amorphous In-Zn oxide (In:Zn = 1:2), Zn atom (bonded to 4 O; 3.84 Å from the defect) at an O vacancy holding one H (charge +1; as H on metal; the missing O was bonded to 2 In and 1 Zn; nearest metals Zn at 1.8 Å, In at 2.0 Å, In at 2.3 Å, In at 3.2 Å and Zn at 3.5 Å) by HSE06 on r2SCAN geometries (remark: such values missed their lab check; a learned potential made the glass) -> ⁶⁷Zn quadrupole coupling constant (C_Q) 19.2 MHz
gaseous PEt3, name: triethylphosphine by G0W0@ωB97X-D3(BJ)//ωB97X-D3(BJ) -> ionisation energy of occupied level 7, counted from the highest, degenerate levels grouped 14.9 eV, ionisation energy of occupied level 8, counted from the highest, degenerate levels grouped 15.4 eV, ionisation energy of occupied level 9, counted from the highest, degenerate levels grouped 17.3 eV
bare (0001) facet of β-phase Si3N4, gain peak (mostly the C-H stretch of CH3 bonded to two Si) in the infrared difference spectrum (after less before, reacting groups only, field normal to the surface, 20 cm-1 line width) of the step SiMe3(NMe2) → SiMe3* + NMe2*, A_cell = 1.5 nm² by r2SCAN+rVV10 (remark: not checked against measurements; the product may have lower forms) -> integrated absorption intensity A gained per cell, as for one IR line of equal height 24 km/mol
NbAs (space group I41md), free-standing 1.13 nm thick (112) film, 10 atomic layers, unlike faces with the top one Nb-terminated, with 3.2 O atoms/nm² adsorbed in an ordered layer on the top face by RPBE on rescaled r2SCAN geometries (remark: this method missed its lab check on elements' work functions) -> WF (avg. of top and bottom faces) 4.39 eV
(2×2) reconstruction of clean GaAs(111)B, reaction Ga(C2H5)3(g) → Ga(C2H5)2* + C2H5* (dissociative adsorption) at two atoms of one trimer (bare As and bare As), lateral cell area of 1.66 nm² by ωB97M-V//r2SCAN+rVV10 (remark: r2SCAN+rVV10 missed its lab check on barriers; other bonds change too) -> reverse reaction barrier 0.93 eV
amorphous SiO2 with 4.1 F per nm², C atom (bonded to 2 H, N and C; one of 4 alike) of intact adsorbed Hf(NEtMe)4, coverage 0.69 per nm² by HSE06 ΔSCF on r2SCAN+rVV10 geometries (remark: not checked against measurements; one small patch, and a learned potential made the glass; the surface is metastable, as it has a lower form) -> C 1s core-level shift with respect to C bound to 2 H, N and C in gaseous TEMAH 0.49 eV
Ge-Se bond breaking by HBr(aq) in GeSe modeled as a GeH2(OH)-SeGeH3 cluster, explicit solvation by 3 extra waters, 1 molar etchant in preassociated form, direct channel, not via an adduct by ωB97M-V/SMD//B3LYP-D4 (remark: this method missed its lab check; the change with temperature is unreliable; the vibrations don't confirm a saddle) -> largest free energy barrier at 80 °C measured from the reactants or any preceding minimum 77.4 kJ/mol, log10(k_Eyring/s⁻¹) per bond at 80 °C with 1 mol/L pre-associated etchant 1.4
solution-phase Si-Si bond oxidation of SiF3-SiH2SiH3 (Si cluster model, oxidizer: H2O2, solvent: water), stepwise oxidation mechanism, 3 additional explicit waters, etchant concentration 1 mol/L by r2SCAN-D4/SMD//B3LYP-D4 (remark: this method missed its lab check) -> largest free energy barrier at 25 °C measured from the reactants or any preceding minimum 25.2 kJ/mol, log10 of the per-bond transition state theory rate in s⁻¹ at 25 °C in 1 M etchant 8.4
(0001) slab in vacuum with 6 cation layers cleaved from bulk wurtzite GaN (space group P6_3mc), 2×2 supercell, 4 OH⁻ adsorbed on the positive surface and as many H⁺ on the negative surface per 35 Å² cell by r2SCAN on r2SCAN+rVV10 geometries (remark: not checked against measurements; the relaxation didn't fully converge; unsure, as the film's gap is nearly or fully closed in r2SCAN+rVV10; sensitive to the arrangement of H) -> vacuum level of the positively polarized surface relative to the negatively polarized surface 2.51 eV
amorphous indium gallium oxide with an atomic In:Ga ratio of 2:1, O atom (bonded to 4 In; 3.07 Å from the defect) at interstitial H (charge -1; as H on metal; nearest metals In at 2.0 Å, In at 2.0 Å, Ga at 3.0 Å, Ga at 3.2 Å and In at 3.5 Å) by r2SCAN (remark: such values missed their lab check; a learned potential made the glass; usually not the lowest form at this charge; includes a lasting rearrangement of the glass) -> electric quadrupole coupling constant C_Q of the O-17 nucleus 1.98 MHz, EFG asymmetry parameter η 0.49
hydroxylated monoclinic HfO2(-111) surface bearing 2.3 terminal OH and 2.3 bridging OH per nm², reaction O-SiH(NMe2)2* + H2O → O-SiH(NMe2)(OH)* + HNMe2 (co-reactant's ligand exchange; following O-H* + SiH(NMe2)3 → O-SiH(NMe2)2* + HNMe2; the grafted Si is bonded to one O of the surface), lateral cell size 1.31 nm² by HSE06-D3(BJ)//r2SCAN+rVV10 (remark: not checked against measurements; the by-product is still bonded) -> reaction energy ΔEr before product desorption, referenced to the separated reactants -0.88 eV
pristine (110) facet of Ta, ordered monolayer of the carboxylic acid C12H24O3 (R-COOH → RCOO* + ½ H2, R = 11-hydroxyundecyl), grafting density 4.35 molecules/nm², 1 per simulation cell by rev-vdW-DF2 (remark: a carboxylate has bent over, and binds through its carbon too) -> tail gauche bond count 0 per cell, average number of bonds formed with the substrate 9 per molecule, mean bonding distance between oxygen in the molecule and tantalum in the surface 2.32 angstrom, mean bonding distance between carbon in the molecule and tantalum in the surface 2.50 angstrom
single Ni adatom on bare rutile TiO2(110), adsorption only, no surface reaction by rev-vdW-DF2 (remark: the same calculation in r2SCAN+rVV10 missed its lab check; the program warned about an electronic state; depends on the slab's thickness) -> −E_ads, relative to the free atom (positive for stable adsorption) 2.75 eV
InN, substitutional B impurity at the In site, spin-1/2 defect with net charge +1, B in an off-center position by r2SCAN -> boron–nitrogen separation (3 closest N atoms neighbouring B or its initial position) 1.54 angstrom, B–N stretching force constant for the 3 nearest N atoms among the neighbors of B and of its initial site 8.8 eV/Å², boron–nitrogen separation for the 4th closest N in the combined coordination environment of B and its unrelaxed site 3.15 angstrom, radial force constant for the 4th shortest B–N contact (counting N atoms neighbouring B or its unrelaxed site) -0.4 eV/Å²
GaInO4Zn (space group P2/m), defect pair of F in an interstitial position and a substitutional Si impurity at the Ga site, ordered cations, spin moment of 1 μB in the +1 charge state and 0 μB in the 0 charge state, with the 0 state in a metastable geometry by r2SCAN (remark: the same atoms are lower as another defect; one charge would lose its carrier to a band; this method missed its lab check) -> donor level (+1/0) above Ev -0.13 eV, donor level (+1/0) below Ec 1.92 eV
amorphous Ga-Zn oxide (Ga:Zn = 2:1), Ga atom (bonded to 4 O at 1.81 to 1.86 Å), defect-free, quenched sample 3 by HSE06 on r2SCAN geometries (remark: such values missed their lab check; a learned potential made the glass) -> ⁷¹Ga C_Q -10.4 MHz
clean (110) surface of GaSb, reaction Be (adatom) + Ga (top layer) → Be (top layer) + Ga (adatom) (incorporation of an adatom), lateral cell area of 1.58 nm² by r2SCAN+rVV10 -> average Be–host bond length for Be in the top layer 2.39 angstrom
bare Co(0001), ordered monolayer of the phosphonic acid C10H6F17O3P (R-PO(OH)2 → RPO3* + H2, R = 1H,1H,2H,2H-perfluorodecyl), 3.17 molecules per nm², 1 per cell by BEEF-vdW on rev-vdW-DF2 geometries (remark: not checked against measurements; uncertain by about 0.2 μB) -> change in the ferromagnetic slab's spin magnetic moment on monolayer formation 0.4 μB per molecule
F interstitial near the amorphous Al2O3/amorphous InGaZnO4 interface, z = 0.2 Å into a-Al2O3 (z = 0 at interface 1), nearest bonded atoms 2 Al at q = +1 and 3 Al at q = -1 by HISS (remark: one site in one model; includes a wider rearrangement of the stack; involves a charge at which the stack's own anions bond to each other; the defect moves or rebonds away from this site; the same calculation in HSE06 missed its lab check) -> effective electron correlation energy, U_eff, of the defect in charge state 0 -1.23 eV
GaN (P63mc) with Ti on 2.78% of the Ga sites (1.2×10²¹ cm⁻³), periodic array of neutral dopants, at the undoped r2SCAN lattice, site symmetry m, no spin-orbit coupling by TASK on r2SCAN geometries (remark: not checked against measurements; another form is close in energy, and other methods may prefer it; dopant states pin the Fermi level, so the carrier count is an estimate) -> conduction band velocity renormalization v/v_undoped at the nominal Fermi level for one electron per dopant (corrected for Brillouin-zone folding) 0.95, spectral weight of the unfolded conduction band at the hypothetical EF for n = N_dopant 91 %, contribution of titanium orbitals to the conduction band at the hypothetical Fermi surface for one electron per dopant 5.8 %, projection of the pristine host conduction band onto the atom the dopant replaces, at the Fermi energy assuming one electron per dopant 1.0 %
a free-standing (011) film of 8 cation layers cut from antipolar orthorhombic (Pbca) Hf0.5Zr0.5O2, indexed on a 10.0 × 5.2 × 5.1 Å cell, Hf and Zr in alternate planes, with 3 H2O taken up on each face per 73 Å² cell by r2SCAN+rVV10 (remark: not checked against measurements; sensitive to the arrangement of H) -> deviation of the cation interplanar spacing d_1,2 from its bulk value (planes indexed from the higher-vacuum-level surface) -4.2 %, deviation of the cation interplanar spacing d_2,3 from its bulk value (planes indexed from the higher-vacuum-level surface) 2.4 %, deviation of the cation interplanar spacing d_3,4 from its bulk value (planes indexed from the higher-vacuum-level surface) -0.9 %, deviation of the cation interplanar spacing d_4,5 from its bulk value (planes indexed from the higher-vacuum-level surface) 0.7 %, deviation of the cation interplanar spacing d_5,6 from its bulk value (planes indexed from the higher-vacuum-level surface) -0.8 %, deviation of the cation interplanar spacing d_6,7 from its bulk value (planes indexed from the higher-vacuum-level surface) 2.1 %
Si2Zr (space group Cmcm), Bi impurity, rich limits from the elemental reference phases or the onset of spontaneous vacancy formation, neglecting secondary compound phases by RPBE on r2SCAN geometries (remark: the same calculation in r2SCAN missed its lab check) -> equilibrium activation energy Q for diffusion via Si vacancies in the Zr-rich limit, measured from its lowest-energy site 0.55 eV, equilibrium activation energy for diffusion by the Si vacancy mechanism, relative to its most stable site (Si-rich limit) 1.38 eV
the gas-phase dissociative ionization e⁻ + SiF4(NHMe2) → SiF4⁺ + HNMe2 + 2 e⁻ by CCSD(T)//ωB97X-D3(BJ) (remark: not checked against measurements) -> thermochemical reaction threshold ΔE(0 K) 16.08 eV
hydroxylated bixbyite In2O3(111) surface with a bridging OH density of 3.4 nm⁻², reaction O-H* + O-In(NMe2)2* → (O)2In(NMe2)* + HNMe2 (later ligand exchange; following O-H* + In(NMe2)3 → O-In(NMe2)2* + HNMe2; the grafted In is bonded to two O of the surface), lateral cell area of 1.78 nm² by r2SCAN+rVV10 -> zero-point energy correction to the activation energy -0.08 eV
IrF6 adsorbed on Si-terminated IrSi(011) (axes b < a < c) precovered with 5.1 F per nm², 1.57 nm² cell by optB88-vdW//rev-vdW-DF2 (remark: the same calculation in rev-vdW-DF2 missed its lab check on clean surfaces; an adsorbed state may be short-lived; it may split as it lands) -> ΔE_ads relative to the clean surface (positive = weaker adsorption) 2.95 eV
(111) surface of aluminum, initially bare, with 3.6 oxygen atoms added per square nanometer, recoil ejection of O from the surface, single recoil event of 9.299 eV, outermost O knocked outward at 0° to the surface normal, 3 O-Al bonds to the substrate, 0.83 nm² supercell at 0 K by r2SCAN molecular dynamics -> force on O at 5.19 fs (positive back toward the surface) 4.04 eV/Å, force on O at 11.05 fs (positive back toward the surface) 5.12 eV/Å, force on O at 17.09 fs (positive back toward the surface) 4.56 eV/Å, force on O at 26.59 fs (positive back toward the surface) 1.72 eV/Å, force on O at 38.77 fs (positive back toward the surface) 1.06 eV/Å, force on O at 51.27 fs (positive back toward the surface) 0.75 eV/Å
TiN(001)/amorphous SiO2/TiN(001) with an excess of 1.7 O atoms nm⁻², O atom (bonded to 1 Si at 1.61 Å and 1 Ti at 1.96 Å with an angle of 130°; 2.4 Å from the defect's centre; 2.0 Å into the amorphous SiO2 from the electrode's outer plane) at an O vacancy (2.0 Å into the amorphous SiO2 from the electrode's outer plane) in a stack by LAK ΔSCF on r2SCAN geometries (remark: atoms' shifts narrowly missed their lab check; one small model of the interface) -> defect-induced shift in the O 1s binding energy of the same atom -0.16 eV
subsurface interstitial Si under the Rh(110) surface, 1.6 Si atoms/nm², most stable site 2.15 to 4.3 Å deep by rev-vdW-DF2 (remark: metastable, as a structure with a displaced host atom lies over 1 eV lower) -> vertical offset of Si above the highest atoms of the clean substrate -3.76 angstrom, distance from the silicon atom to its nearest rhodium neighbor 2.19 angstrom, net Bader charge of Si 1.77 e
reaction [Y(C2H6O7P2)(H2O)7]⁺ ⇌ [Y(C2H5O7P2)(H2O)6] + H2O + H⁺ in aqueous solution, ligand, in any protonation state: 1-hydroxyethane-1,1-diphosphonate by ωB97M-V/SMD//B3LYP-D4 with no outer waters and a literature proton hydration energy (remark: this method missed its lab check; the method's mean absolute error on like measurements is 4.1 log units) -> pKa value at 25 °C 2.6, standard reaction Gibbs energy at 25 °C 14.6 kJ/mol
OZn, defect pair of a substitutional Al impurity at the Zn site and a substitutional Ag impurity at the Zn site, energetically preferred configuration in each charge state by r2SCAN (remark: not checked against measurements) -> lowest eigenvalue of the elastic dipole tensor in charge state 0 (positive for lattice expansion) 2.9 eV, second-largest principal component of the elastic dipole tensor for charge state 0 (positive if the defect expands the lattice) 3.2 eV, highest principal component of the elastic dipole tensor, P_max (charge state 0, positive for expansion of the host) 4.5 eV
Y2Si2O7 in non-crystalline form, reaction Y-O + NH3 → Y-NH2 + H-O of one molecule with one Y-O bond, one reaction site selected for a low transition state, bond length 2.39 Å, 8 O on the attacked Y, 1 Si and 2 Y on the leaving O, angles to that bond at O of 92° and 112° by rev-vdW-DF2 on r2SCAN+rVV10 geometries (remark: barely checked against measurements; a learned potential made the glass; other bonds change too; probably about 0.2 eV too low, to judge by coupled cluster on molecules; the search is unsure in glasses with a metal) -> ETS (vs. free gas + empty glass) 0.32 eV, activation energy relative to the molecule's lowest-energy state next to the bond 0.48 eV
α-Ga2O3 (R-3c) with Zr/(Zr+Ga) = 3.12% (1.3×10²¹ cm⁻³), neutral dopants in a periodic supercell, undoped r2SCAN lattice parameters, without SOC by r2SCAN (remark: the same calculation in HSE06 missed its lab check) -> computed energy gap change of the dopant-free host with an equal number of excess electrons in a homogeneous neutralizing background -0.018 eV, optical mass of the pristine host at the same free-electron density with compensating jellium 0.437 m0, unscreened free-carrier plasma energy of the undoped crystal with as many electrons and a uniform neutralising background 2.02 eV